Task: estimate the r2SCAN+rVV10 with HSE06 band edges result for Pd substituting for Cd (Pd_{Cd}) in cubic ordered Mg₀.₇₅Cd₀.₂₅Te [P4̄3m, No. 215] (atomically ordered alloy).
Answer: most positive stable charge 1 e and lowest stable charge state -2 e

Task: estimate the HSE06 result for Nb substituting for B (Nb_{B}) in cubic BN [F4̄3m, No. 216].
Answer: most positive stable charge 2 e and lowest stable charge state 0.00 e